DFT results

Crystal & Space group & Theory & Remark & Mixing energy relative to Pb2SnSSe2 and Pb2SnSTe2 in the I4/mmm structure [meV/atom] \\
\hline
ordered Pb2SnSTe0.5Se1.5 & Amm2, #38 & MACE-MPA-0 (machine-learned potential) & doubtful: the cell and its end members may not have kept one structure & 11.71 \\